Calculations on Sr3BaCs4As4O12 [R3, No. 146] with r2SCAN yield an enthalpy of formation of -2.16 eV atom⁻¹.

Calculations on AlHSe [P42/mmc, No. 131] (temperature: 300, grain: 20, mass of: Al, mass: 9.0) with Boltzmann equation in the hybrid HSE06, with Al's mass set to 9 yield a direction-averaged lattice thermal conductivity κ_lat at 300 K from the HSE06 phonon BTE with one element's atomic mass altered of 25.87 W/(m·K), a largest principal value of the HSE06 BTE lattice thermal conductivity tensor at 300 K after mass substitution on one element of 30.07 W/(m·K), a smallest eigenvalue of κ_lat (HSE06, phonon BTE, T = 300 K, one element's mass altered) of 17.48 W/(m·K), a lattice thermal conductivity anisotropy ratio κ_max/κ_min at 300 K (BTE, HSE06, one element's mass changed) of 1.72, an average isotopically pure lattice thermal conductivity at 300 K (BTE, HSE06, atomic mass of one element changed) of 30.10 W/(m·K) and an average phonon linewidth-to-frequency ratio at 300 K from the HSE06 Boltzmann transport equation with the mass of one element altered of 1.18 %.